Relaxed structures from a DFT study of interstitial O near the interface of SiO2 on GaN(1-100)

They can include metastable forms and reference structures, such as a clean host or a free molecule. Learned potentials proposed many of the starting structures, and made any amorphous part.

A periodic cell (Ga80H4N80O71Si35, charge +1, net moment 1 μB), relaxed in r2SCAN:
270
Lattice="12.7344 0 0 0 10.3688 0 -0.7418 0.9081 25.2844" pbc="T T T"
N 10.891 4.686 0.416
Ga 10.91 2.715 0.588
N 4.567 4.835 0.606
Ga 10.934 7.918 0.626
Ga 1.399 8.033 0.599
N 10.857 9.874 0.63
N 1.472 10.023 0.588
Ga 1.408 2.785 0.675
N 7.708 4.597 0.691
N 1.396 4.737 0.657
Ga 7.748 8.006 0.668
Ga 4.596 2.876 0.785
Ga 4.554 8.055 0.786
N 4.627 10.008 0.809
Ga 7.739 2.685 0.934
N 7.705 9.976 0.882
Ga 12.525 0.224 1.481
Ga 9.336 5.349 1.536
Ga 12.483 5.41 1.459
N 12.518 2.173 1.563
Ga 6.169 5.418 1.635
Ga 2.968 5.469 1.581
N 9.347 7.297 1.61
N 12.55 7.363 1.568
Ga 9.353 0.196 1.708
Ga 2.993 0.273 1.68
N 9.411 2.139 1.716
N 2.988 2.224 1.67
N 2.928 7.41 1.658
N 6.167 7.362 1.659
Ga 6.155 0.255 1.817
N 6.115 2.194 1.814
N 12.511 4.772 3.337
Ga 12.518 2.809 3.401
N 2.979 4.798 3.421
N 9.353 4.759 3.407
Ga 9.357 7.956 3.446
Ga 12.535 7.993 3.405
N 12.534 9.956 3.36
Ga 2.975 2.842 3.488
Ga 9.379 2.807 3.507
N 6.16 4.789 3.474
Ga 2.95 8.013 3.486
Ga 6.17 7.988 3.498
N 9.359 9.913 3.511
N 2.975 9.969 3.487
Ga 6.157 2.84 3.587
N 6.157 9.935 3.591
Ga 1.358 5.415 4.32
Ga 10.95 5.405 4.329
Ga 1.359 0.236 4.352
Ga 4.551 0.235 4.438
Ga 7.777 0.214 4.433
Ga 10.97 0.208 4.363
N 1.365 2.191 4.364
N 4.547 2.188 4.441
N 7.781 2.172 4.433
N 10.969 2.164 4.399
Ga 4.559 5.43 4.38
Ga 7.774 5.408 4.372
N 1.361 7.366 4.393
N 4.554 7.375 4.402
N 7.77 7.352 4.404
N 10.962 7.354 4.373
Ga 1.373 2.822 6.198
Ga 10.948 2.814 6.219
N 1.374 4.778 6.177
N 4.58 4.781 6.22
N 7.771 4.77 6.216
N 10.943 4.77 6.186
Ga 1.377 8.003 6.224
Ga 4.569 8.005 6.237
Ga 7.769 7.995 6.238
Ga 10.958 7.994 6.213
N 10.957 9.947 6.21
N 1.376 9.959 6.198
Ga 4.569 2.828 6.252
Ga 7.776 2.817 6.252
N 7.766 9.946 6.258
N 4.56 9.954 6.258
N -0.205 2.177 7.14
N 2.964 2.181 7.125
Ga 2.971 5.418 7.102
Ga 6.181 5.412 7.137
Ga 9.363 5.406 7.136
Ga 12.524 5.412 7.122
Ga -0.199 10.591 7.135
Ga 2.959 10.598 7.133
Ga 6.164 10.593 7.143
Ga 9.367 10.59 7.136
N 6.174 2.181 7.156
N 9.364 2.177 7.17
N -0.195 7.363 7.18
N 2.972 7.369 7.158
N 6.164 7.363 7.161
N 9.37 7.358 7.151
Ga 2.982 2.824 8.938
N 2.989 4.778 8.938
Ga -0.215 2.823 8.958
Ga 6.186 2.826 8.979
Ga 9.35 2.82 9.002
N -0.213 4.781 8.974
N 6.196 4.778 8.987
N 9.357 4.77 8.985
Ga -0.184 8 9.022
Ga 2.99 8.012 8.992
Ga 6.17 8 8.995
Ga 9.373 8 8.979
N -0.199 9.949 8.979
N 6.159 9.95 8.972
N 2.971 9.957 8.971
N 9.349 9.954 8.97
N 1.389 2.158 9.828
Ga 1.4 5.434 9.844
N 4.58 2.173 9.858
N 10.943 2.184 9.918
Ga 4.583 5.421 9.855
Ga 7.787 5.391 9.942
Ga 10.929 5.403 9.929
N 7.778 7.345 9.893
Ga 1.391 10.574 9.896
Ga 4.565 10.585 9.876
Ga 7.746 10.604 9.87
Ga 10.939 10.596 9.872
N 7.754 2.195 9.956
N 1.434 7.383 9.983
N 4.567 7.373 9.957
N 10.954 7.357 9.952
Ga 1.405 2.833 11.599
N 1.42 4.782 11.645
Ga 4.583 2.833 11.651
Ga 10.939 2.825 11.749
N 4.594 4.79 11.672
Ga 7.784 8.005 11.687
N 4.549 9.945 11.708
N 7.721 9.953 11.676
N 10.921 9.954 11.688
Ga 7.735 2.827 11.811
N 7.813 4.771 11.822
N 10.894 4.766 11.781
Ga 4.602 8.01 11.801
Ga 10.927 8.017 11.774
N 1.399 9.941 11.763
Ga 1.47 8.014 11.853
N 2.977 2.223 12.531
N -0.146 2.147 12.58
N 9.35 2.132 12.645
Ga -0.177 5.303 12.61
Ga 2.994 5.383 12.604
N -0.154 7.254 12.598
Ga -0.232 10.558 12.628
Ga 9.321 10.571 12.597
N 6.106 2.133 12.728
Ga 6.169 5.349 12.671
N 6.231 7.313 12.652
N 9.339 7.41 12.74
Ga 6.148 10.54 12.657
Ga 2.987 10.615 12.694
Ga 9.376 5.42 12.862
N 3.081 7.373 13.027
H 9.387 2.409 13.628
O 0.11 7.273 14.053
Si 0.065 2.793 14.198
Si 2.924 2.89 14.165
O -0.091 4.378 14.165
O 6.039 4.391 14.226
O 2.963 4.482 14.158
O 5.991 9.543 14.196
O 9.073 9.784 14.196
Si 5.789 2.814 14.343
Si 6.294 7.973 14.285
Si 9.161 8.194 14.338
O 12.227 9.804 14.252
O 9.508 5.041 14.656
O 1.531 2.322 14.769
O 4.288 2.341 14.835
Si 3.486 7.484 14.774
O 7.744 7.617 14.935
O 11.654 2.053 15.048
O 5.059 7.163 14.997
Si 12.024 8.399 14.955
H 3.346 9.871 15.015
O 10.501 7.861 15.172
O 6.694 2.079 15.43
O 3.543 9.086 15.594
O 2.549 6.643 15.769
Si 9.542 4.671 16.226
O 0.029 8.282 16.349
O 8.357 3.637 16.548
Si 11.441 2.38 16.612
O 10.888 3.884 16.697
Si 7.282 2.514 16.865
O 10.51 1.207 17.18
O 9.419 5.857 17.325
O 7.885 1.128 17.416
O 0.134 2.343 17.361
Si 2.601 6.562 17.415
Si 3.641 9.336 17.398
O 2.338 10.309 17.393
O 3.603 7.784 17.764
Si -0.066 7.89 17.901
O 6.271 3.097 17.974
O 3.271 5.23 18.007
O 1.164 6.839 18.099
Si 9.278 0.967 18.185
O 4.947 9.885 18.166
O 11.297 7.279 18.391
O 0.121 9.317 18.644
Si 9.949 6.464 18.726
O 9.363 9.848 18.747
Si 1.439 10.218 18.775
Si 0.439 2.595 18.928
O 4.022 2.933 19.144
O 1.473 3.784 19.106
Si 3.011 4.185 19.232
O 9.327 2.105 19.342
O 8.767 7.412 19.279
Si 5.613 2.732 19.407
O 1.117 1.236 19.484
O 2.502 9.377 19.602
O 11.823 2.958 19.696
Si 5.618 10.031 19.696
O 5.922 1.224 19.847
Si 8.603 8.911 19.821
O 7.014 9.238 19.87
O 10.345 5.48 19.962
Si 10.525 2.331 20.416
O 6.193 3.609 20.633
O 3.218 4.781 20.705
O 10.946 0.875 20.933
O 3.317 7.319 20.876
O 4.613 9.585 20.905
Si 3.138 8.897 20.984
O 8.135 5.291 21.224
O 5.512 6.017 21.247
O 9.406 9.106 21.228
Si 9.719 4.988 21.379
O 10.004 3.394 21.505
Si 6.62 4.866 21.544
Si 3.908 5.982 21.499
O 12.062 8.956 21.775
Si 10.722 9.89 21.79
O 2.037 9.192 22.098
O 10.356 5.678 22.73
Si 0.574 9.286 22.794
O 3.482 5.835 23.063
O 0.309 10.87 23.113
O 6.573 4.674 23.159
O 10.54 10.414 23.299
O 2.637 0.884 23.824
O 8.223 11.041 23.801
O 8.262 6.534 23.911
O 5.438 11.079 23.872
Si 9.869 6.424 24.101
O 5.628 6.841 24.149
O 0.566 8.413 24.144
Si 6.871 5.833 24.248
Si 9.754 1.028 24.274
Si 1.103 1.284 24.252
O 10.419 7.896 24.342
O 10.109 2.591 24.355
O 0.799 2.848 24.353
Si 4.034 6.633 24.352
H 7.092 8.717 24.446
Si 6.874 1.172 24.526
Si 4.038 1.302 24.485
O 4.079 2.898 24.524
O 3.468 8.116 24.49
O 6.985 2.745 24.644
H 0.685 5.983 24.975

A periodic cell (Ga80H4N80O71Si35, charge +1, net moment 1 μB), relaxed in r2SCAN:
270
Lattice="12.7344 0 0 0 10.3688 0 -0.7418 0.9081 25.2844" pbc="T T T"
N 10.901 4.703 0.414
Ga 10.915 2.73 0.587
N 4.583 4.841 0.626
Ga 10.942 7.936 0.643
Ga 1.401 8.043 0.603
N 10.861 9.89 0.642
N 1.472 10.032 0.597
Ga 1.414 2.795 0.676
N 7.72 4.612 0.695
N 1.405 4.748 0.665
Ga 7.749 8.017 0.686
Ga 4.603 2.884 0.794
Ga 4.561 8.062 0.796
N 4.632 10.015 0.823
Ga 7.742 2.7 0.94
N 7.708 9.985 0.9
Ga 12.529 0.238 1.487
Ga 9.346 5.363 1.538
Ga 12.49 5.424 1.462
N 12.521 2.188 1.569
Ga 6.179 5.427 1.647
Ga 2.978 5.481 1.587
N 9.352 7.311 1.624
N 12.556 7.376 1.586
Ga 9.357 0.211 1.717
Ga 2.995 0.283 1.683
N 2.992 2.233 1.677
N 9.416 2.155 1.723
N 2.931 7.422 1.668
N 6.171 7.371 1.682
Ga 6.158 0.267 1.831
N 6.121 2.206 1.83
N 12.516 4.786 3.347
Ga 12.522 2.823 3.405
N 2.985 4.811 3.432
N 9.359 4.775 3.418
Ga 12.541 8.007 3.416
N 12.537 9.971 3.372
Ga 9.384 2.823 3.514
Ga 2.979 2.856 3.492
N 6.166 4.804 3.494
Ga 2.955 8.027 3.49
Ga 6.172 8.001 3.516
Ga 9.361 7.972 3.457
N 9.362 9.929 3.524
N 2.978 9.983 3.496
Ga 6.161 2.855 3.6
N 6.161 9.95 3.609
Ga 1.365 5.429 4.327
Ga 10.957 5.42 4.338
Ga 7.782 0.231 4.446
Ga 10.974 0.224 4.373
Ga 1.363 0.251 4.359
Ga 4.551 0.251 4.448
N 1.369 2.206 4.373
N 7.787 2.189 4.448
N 10.973 2.18 4.409
Ga 4.56 5.445 4.394
Ga 7.781 5.424 4.385
N 1.37 7.38 4.403
N 4.552 7.39 4.422
N 7.776 7.369 4.423
N 10.966 7.369 4.389
N 4.548 2.205 4.455
Ga 1.379 2.837 6.204
Ga 10.954 2.831 6.227
N 1.382 4.792 6.187
N 4.575 4.801 6.241
N 7.777 4.79 6.237
N 10.948 4.787 6.201
Ga 1.393 8.02 6.228
Ga 10.965 8.009 6.225
N 1.38 9.975 6.209
N 10.96 9.963 6.226
Ga 4.563 2.848 6.263
Ga 7.78 2.836 6.263
Ga 4.558 8.023 6.254
Ga 7.774 8.016 6.252
N 4.556 9.973 6.271
N 7.77 9.967 6.279
N -0.199 2.191 7.147
N 2.962 2.2 7.145
Ga -0.198 5.421 7.131
Ga 2.966 5.436 7.13
Ga 6.18 5.433 7.147
Ga 9.371 5.427 7.15
Ga -0.194 10.607 7.145
N 6.173 2.206 7.165
N 9.37 2.196 7.185
N -0.176 7.373 7.178
N 2.968 7.389 7.203
N 6.161 7.383 7.165
N 9.376 7.379 7.173
Ga 2.958 10.615 7.151
Ga 6.158 10.618 7.15
Ga 9.375 10.608 7.152
Ga -0.199 2.829 8.963
Ga 2.973 2.844 8.959
Ga 9.361 2.845 9.011
Ga 6.17 2.865 8.98
N -0.197 4.786 8.983
N 2.975 4.802 8.973
N 6.192 4.817 9.005
N 9.369 4.798 9.011
Ga -0.128 8.014 9.001
Ga 6.141 8.027 8.982
Ga 9.383 8.023 8.997
N -0.193 9.96 8.991
N 2.965 9.976 8.988
N 6.15 9.977 8.984
N 9.353 9.974 9.003
Ga 2.973 8.032 9.05
Ga 7.735 10.669 9.848
N 1.385 2.177 9.863
N 4.578 2.202 9.87
N 7.751 2.241 9.938
N 10.953 2.172 9.918
Ga 10.96 5.395 9.941
Ga 1.39 5.454 9.903
Ga 4.573 5.457 9.877
N 7.769 7.381 9.893
N 11.009 7.358 9.907
Ga 1.391 10.583 9.931
Ga 4.553 10.61 9.9
Ga 10.953 10.593 9.898
Ga 7.79 5.42 9.955
N 4.565 7.408 9.997
N 1.421 7.401 10.087
Ga 1.398 2.871 11.636
Ga 7.547 8.186 11.581
Ga 11.006 2.779 11.742
Ga 4.55 2.877 11.661
N 1.386 4.832 11.718
N 4.583 4.83 11.689
Ga 11.239 8.022 11.661
N 4.516 9.978 11.726
N 7.666 10.096 11.679
Ga 7.694 2.818 11.797
N 10.989 4.705 11.781
N 7.798 4.771 11.823
N 1.389 9.929 11.759
N 10.939 9.923 11.758
Ga 4.539 8.044 11.864
Ga 1.474 8.015 12.032
N 2.963 2.243 12.533
O 9.813 6.95 12.456
N -0.13 2.124 12.623
N 9.358 2.172 12.619
Ga 9.304 10.601 12.601
N 6.077 2.194 12.733
Ga 3.001 5.419 12.66
Ga 6.158 5.405 12.679
N 6.206 7.369 12.679
Ga -0.175 10.546 12.717
Ga 2.955 10.637 12.727
Ga 6.074 10.622 12.684
Ga 9.418 5.067 12.837
Ga -0.172 5.348 12.761
N -0.184 7.316 12.936
N 8.933 7.879 12.86
N 3.096 7.376 13.125
H 9.396 2.376 13.622
Si 2.9 2.88 14.18
O 2.878 4.467 14.166
O 5.996 4.458 14.217
O 6.036 9.605 14.199
H 2.881 10.292 14.2
Si 0.042 2.745 14.261
Si 5.761 2.884 14.348
O -0.21 4.325 14.263
Si 6.311 8.04 14.328
O -0.19 9.619 14.289
O 9.097 10.083 14.345
Si 12.133 8.096 14.529
Si 9.111 8.508 14.537
O 9.436 5.064 14.629
O 1.517 2.305 14.798
O 4.282 2.385 14.839
Si 3.593 7.494 14.922
O 10.539 7.912 14.905
O 11.649 1.895 15.046
O 5.179 7.111 15.002
O 7.754 7.815 15.098
O 6.7 2.181 15.417
O 3.633 8.936 15.7
O 0.055 7.342 15.78
O 2.799 6.455 15.858
Si 9.363 4.694 16.206
Si 11.357 2.25 16.597
O 10.382 3.508 16.586
O 7.905 4.134 16.57
Si 7.261 2.693 16.843
O 8.214 1.45 17.155
O 0.024 2.67 17.261
O 9.659 5.878 17.254
Si 3.87 9.173 17.312
O 10.744 0.993 17.395
Si 0.063 7.592 17.403
Si 2.75 6.412 17.499
O 0.411 9.166 17.542
O 2.786 10.314 17.695
O 1.204 6.578 17.946
O 3.596 7.711 17.973
O 5.28 9.617 17.998
O 6.255 2.94 18.059
Si 9.337 1.052 18.206
O 3.389 5.092 18.166
O 11.453 7.345 18.241
Si 1.418 9.983 18.5
Si 10.111 6.542 18.659
Si 0.41 2.488 18.822
O 9.014 9.992 18.804
O 0.774 0.946 19.099
O 1.622 3.453 19.119
O 8.902 7.486 19.153
O 9.39 2.223 19.32
O 4.128 2.794 19.387
Si 3.083 4.013 19.352
Si 5.714 2.551 19.525
Si 5.613 9.841 19.603
O 11.915 2.936 19.744
O 1.796 8.975 19.678
O 6.034 1.011 19.841
O 10.435 5.589 19.945
Si 8.531 8.881 19.859
O 6.917 8.971 20.06
Si 10.572 2.378 20.426
O 4.281 9.557 20.502
O 6.375 3.418 20.73
O 3.116 4.661 20.82
Si 2.893 8.758 20.829
O 10.876 0.89 20.941
O 3.296 7.216 20.888
O 8.158 5.324 21.157
O 5.469 5.822 21.213
O 9.411 9.077 21.222
Si 9.756 5.064 21.334
O 10.066 3.477 21.487
Si 6.679 4.786 21.537
Si 3.871 5.88 21.523
O 12.054 8.973 21.775
Si 10.706 9.894 21.792
O 2.057 9.136 22.146
O 10.353 5.748 22.71
Si 0.577 9.28 22.791
O 3.481 5.801 23.104
O 0.318 10.87 23.111
O 6.686 4.675 23.161
O 10.535 10.42 23.305
O 2.639 0.889 23.84
O 8.221 11.046 23.819
O 8.274 6.596 23.937
O 5.439 11.076 23.883
Si 9.881 6.461 24.098
O 5.636 6.825 24.127
Si 6.9 5.85 24.244
O 0.545 8.421 24.156
Si 9.755 1.036 24.28
Si 1.103 1.287 24.253
O 10.105 2.6 24.36
O 0.795 2.851 24.36
Si 4.044 6.629 24.361
O 10.442 7.924 24.362
Si 6.871 1.174 24.54
Si 4.04 1.305 24.494
O 4.086 2.901 24.537
O 3.481 8.11 24.514
H 7.062 8.725 24.464
O 6.969 2.747 24.661
H 0.695 5.997 24.983

A periodic cell (Ga80H4N80O71Si35, charge +1, net moment 1 μB), relaxed in r2SCAN:
270
Lattice="12.7344 0 0 0 10.3688 0 -0.7418 0.9081 25.2844" pbc="T T T"
N 10.894 4.707 0.413
Ga 10.911 2.734 0.587
N 4.576 4.849 0.625
Ga 1.395 8.052 0.603
N 1.466 10.042 0.597
Ga 1.408 2.804 0.681
N 7.712 4.616 0.689
N 1.399 4.756 0.665
Ga 10.939 7.943 0.651
Ga 7.74 8.026 0.704
N 10.854 9.895 0.652
Ga 4.596 2.891 0.798
Ga 4.55 8.069 0.798
N 4.624 10.022 0.824
Ga 7.736 2.707 0.943
N 7.701 9.991 0.9
Ga 12.525 0.246 1.492
Ga 9.339 5.366 1.536
Ga 12.485 5.431 1.463
N 12.516 2.196 1.573
Ga 6.172 5.431 1.645
Ga 2.971 5.489 1.589
N 9.344 7.316 1.623
N 12.553 7.383 1.588
Ga 9.351 0.22 1.721
Ga 2.988 0.291 1.687
N 2.985 2.242 1.683
N 9.41 2.163 1.724
N 2.923 7.43 1.671
N 6.162 7.376 1.681
Ga 6.149 0.275 1.833
N 6.115 2.213 1.833
N 12.511 4.795 3.347
Ga 12.517 2.833 3.41
N 2.975 4.819 3.433
N 9.352 4.783 3.416
Ga 12.538 8.017 3.419
N 12.534 9.981 3.374
Ga 9.379 2.831 3.517
Ga 2.971 2.864 3.499
N 6.155 4.81 3.491
Ga 2.945 8.035 3.497
Ga 6.161 8.009 3.519
Ga 9.355 7.98 3.462
N 9.357 9.937 3.525
N 2.971 9.992 3.498
Ga 6.154 2.861 3.606
N 6.154 9.957 3.609
Ga 1.357 5.439 4.334
Ga 10.953 5.429 4.337
Ga 7.776 0.239 4.447
Ga 10.971 0.234 4.374
Ga 1.358 0.26 4.366
N 1.361 2.216 4.383
N 7.783 2.197 4.448
N 10.97 2.191 4.413
Ga 7.772 5.431 4.381
Ga 4.549 5.452 4.396
N 1.361 7.39 4.413
N 4.544 7.397 4.422
N 7.767 7.375 4.415
N 10.963 7.378 4.386
Ga 4.544 0.258 4.452
N 4.541 2.212 4.46
Ga 1.369 2.848 6.218
Ga 10.953 2.843 6.235
N 1.371 4.803 6.194
N 4.56 4.806 6.241
N 7.764 4.797 6.228
N 10.947 4.799 6.198
Ga 1.378 8.031 6.244
Ga 7.762 8.023 6.249
Ga 10.963 8.023 6.225
N 1.375 9.986 6.213
N 10.961 9.976 6.222
Ga 7.777 2.843 6.269
Ga 4.557 2.853 6.273
Ga 4.551 8.029 6.26
N 4.553 9.979 6.272
N 7.769 9.974 6.274
Ga -0.207 5.442 7.139
Ga 2.955 5.444 7.138
Ga 6.166 5.44 7.145
Ga 9.36 5.436 7.133
N 9.371 7.387 7.148
Ga 9.373 10.621 7.148
N -0.206 2.207 7.171
N 2.954 2.208 7.156
N 6.171 2.208 7.162
N 9.372 2.207 7.189
N -0.192 7.393 7.203
N 2.958 7.396 7.202
N 6.154 7.39 7.163
Ga -0.197 10.62 7.152
Ga 2.955 10.622 7.154
Ga 6.16 10.621 7.152
Ga 2.967 2.847 8.975
Ga 9.364 2.849 9.024
Ga -0.212 2.854 8.993
Ga 6.178 2.855 8.985
N -0.212 4.812 8.997
N 2.954 4.804 8.984
N 6.168 4.807 8.991
N 9.351 4.799 8.98
Ga -0.169 8.035 9.049
Ga 6.149 8.03 8.997
Ga 9.373 8.04 8.97
N -0.192 9.984 8.993
N 2.966 9.983 8.988
N 6.16 9.979 8.977
N 9.369 9.993 8.986
Ga 2.967 8.036 9.051
N 1.376 2.201 9.897
N 4.578 2.197 9.864
N 7.759 2.228 9.944
Ga 7.768 5.428 9.917
Ga 10.919 5.44 9.904
Ga 1.38 5.465 9.914
Ga 4.559 5.452 9.881
N 7.773 7.38 9.853
N 10.956 7.39 9.939
Ga 1.394 10.603 9.925
Ga 4.566 10.605 9.893
Ga 7.751 10.642 9.865
Ga 10.958 10.639 9.9
N 10.957 2.228 9.982
N 4.558 7.4 9.979
N 1.411 7.407 10.082
Ga 7.779 8.059 11.634
Ga 1.402 2.873 11.682
Ga 4.58 2.857 11.658
N 4.549 4.814 11.694
Ga 10.942 8.053 11.747
N 4.561 9.96 11.709
N 7.742 10.003 11.668
N 10.957 9.994 11.722
Ga 7.74 2.857 11.793
Ga 10.968 2.87 11.832
N 1.343 4.84 11.765
N 7.782 4.799 11.775
N 10.874 4.822 11.766
Ga 4.591 8.026 11.841
N 1.411 9.952 11.751
Ga 1.445 8.035 12
N 2.99 2.208 12.528
Ga 6.152 5.403 12.644
Ga -0.259 5.5 12.59
N 6.266 7.355 12.612
N 9.328 7.454 12.644
Ga 9.332 10.619 12.597
N -0.114 2.17 12.726
N 6.127 2.16 12.701
N 9.355 2.183 12.666
Ga 2.991 5.403 12.709
Ga -0.184 10.522 12.674
Ga 3.002 10.598 12.698
Ga 6.154 10.564 12.655
Ga 9.306 5.477 12.8
N -0.236 7.391 12.861
N 3.11 7.361 13.12
H 9.34 2.451 13.653
Si 2.981 2.782 14.183
O 2.83 4.365 14.175
O 5.996 4.439 14.175
O 11.86 4.624 14.19
O 6.099 9.567 14.184
O 9.197 9.809 14.193
H 2.968 10.229 14.169
Si 5.839 2.858 14.307
Si 6.386 7.996 14.259
Si 9.233 8.213 14.256
O -0.164 9.613 14.266
Si 0.189 2.444 14.413
Si 12.171 8.081 14.507
O 9.273 5.094 14.589
O 4.377 2.336 14.828
O 0.238 4.1 14.825
O 1.684 2.057 14.868
Si 3.649 7.483 14.906
O 7.844 7.648 14.897
O 10.624 7.77 14.926
O 5.232 7.1 14.951
O 11.735 1.698 15.154
O 6.811 2.205 15.38
O 0.179 7.34 15.727
O 3.678 8.916 15.7
O 2.892 6.416 15.849
Si 9.29 4.691 16.153
O 10.25 3.398 16.331
Si 11.275 2.221 16.62
O 7.849 4.181 16.656
Si 7.231 2.713 16.859
O 8.159 1.474 17.247
O -0.139 2.792 17.337
O 9.736 5.781 17.252
Si 3.906 9.158 17.31
O 10.692 0.979 17.447
Si 0.121 7.563 17.356
Si 2.809 6.388 17.488
O 0.447 9.141 17.515
O 2.819 10.303 17.68
O 1.256 6.551 17.915
O 6.142 2.913 18.016
O 3.628 7.699 17.976
O 5.308 9.607 18.007
O 3.44 5.073 18.177
O 11.505 7.3 18.184
Si 9.299 1.079 18.273
Si 1.438 9.982 18.465
Si 10.153 6.526 18.625
Si 0.385 2.508 18.845
O 8.98 10.044 18.912
O 0.76 0.955 19.001
O 1.631 3.449 19.06
O 8.952 7.505 19.088
O 9.432 2.297 19.33
Si 3.081 4.007 19.361
Si 5.702 2.536 19.523
O 4.11 2.776 19.472
Si 5.634 9.827 19.612
O 1.806 9.008 19.675
O 6.059 1.002 19.843
O 11.977 2.908 19.892
O 10.45 5.604 19.946
Si 8.536 8.848 19.877
O 6.918 8.926 20.076
Si 10.575 2.391 20.483
O 4.294 9.563 20.507
O 6.412 3.422 20.69
O 3.059 4.682 20.819
Si 2.899 8.776 20.828
O 3.293 7.232 20.895
O 10.794 0.881 20.978
O 8.154 5.358 21.14
O 5.444 5.796 21.199
Si 9.752 5.09 21.33
O 9.415 9.004 21.251
O 10.051 3.505 21.52
Si 6.681 4.79 21.514
Si 3.849 5.883 21.519
O 12.054 8.983 21.775
Si 10.684 9.868 21.814
O 2.057 9.156 22.143
O 10.346 5.777 22.706
Si 0.577 9.296 22.788
O 6.696 4.681 23.142
O 3.47 5.805 23.104
O 0.31 10.885 23.109
O 10.527 10.392 23.331
O 2.631 0.9 23.841
O 8.216 11.048 23.823
O 8.267 6.612 23.941
O 5.433 11.083 23.885
Si 9.874 6.472 24.1
O 5.631 6.826 24.116
Si 6.897 5.852 24.235
O 0.547 8.437 24.154
Si 9.752 1.031 24.288
Si 1.096 1.299 24.254
O 10.106 2.594 24.362
O 0.79 2.863 24.363
Si 4.038 6.635 24.358
O 10.441 7.93 24.372
Si 6.865 1.182 24.54
Si 4.033 1.312 24.496
O 4.084 2.908 24.541
O 3.48 8.117 24.513
H 7.05 8.727 24.473
O 6.965 2.755 24.661
H 0.69 6.003 24.983
